Computed values

Fe14NiIr intermetallic in Cmmm, No. 65 was studied in DFT (r2SCAN), where its mean Bader basin volume (Fe) equals 11.5 Å³, its mean Bader basin volume (Ni) equals 12.3 Å³ and its mean Bader basin volume (Ir) equals 18.3 Å³.